Computed values

r2SCAN+rVV10 predicts that cubic Al(111)/TiSi₂(010) (Fddd) has a work of separation of 2.49 J/m², a shortest distance across of 2.50 Å and a contact potential of -0.525 eV.
r2SCAN+rVV10 with HSE06 band edges predicts that hexagonal Ti₂GaN(0001) on an orthorhombic OsAs₂(001) substrate, fit 2 (remark: this method failed a lab check: a barrier's change between two metals on one substrate) has an electron barrier of 0.936 eV and a hole barrier of 0.318 eV.
r2SCAN+rVV10 with HSE06 band edges gives a tetragonal SrHBr(001)/cubic K₂Pt(110) junction a valence offset (film less substrate) of -2.51 eV and a conduction offset (film less substrate) of 0.439 eV.
r2SCAN+rVV10 with HSE06 band edges predicts that a bilayer with Sb₂Te₂Se on top of SnS₂ has an electron barrier from the lower sheet into the upper of 0.334 eV.
r2SCAN+rVV10 predicts that monoclinic HfS₃(001)/hexagonal CdBr₂(0001) has a work of separation of 0.263 J/m², a shortest distance across of 3.66 Å and an interface dipole of -0.00630 eV.
r2SCAN+rVV10 gives hexagonal V₂GaC(0001)/tetragonal Ba₂ZrO₄(001) a shortest distance across of 2.05 Å and an interface dipole of 4.58 eV.
r2SCAN+rVV10 predicts that Pnma PtSi(100) on Fm-3m Cu(110), fit 4 has a work of separation of 3.29 J/m², a shortest distance across of 2.28 Å and a contact potential of 0.604 eV.
r2SCAN+rVV10 predicts that tetragonal Ba₄As₂O(001)/cubic ZnS(110) has a work of separation of 1.05 J/m², a shortest distance across of 2.29 Å and an interface dipole of -2.00 eV.
r2SCAN+rVV10 predicts that Pbcn AlTaO4(010) on P212121 As2O5(110) has a shortest distance across of 1.76 Å.
r2SCAN+rVV10 predicts that cubic Ag(111)/orthorhombic CaNb₂O₆(100) has a shortest distance across of 2.94 Å and an interface dipole of 1.91 eV.
r2SCAN with HSE06 band edges predicts that the InSr–amorphous SiO₂ interface (remark: a learned potential made the glass; doubtful) has a hole barrier of 6.34 eV.
r2SCAN+rVV10 gives hexagonal YSi₂(10-10)/rhombohedral BaTiO₃(11-20) (remark: this method failed a lab check: work of separation) a work of separation of 0.858 J/m².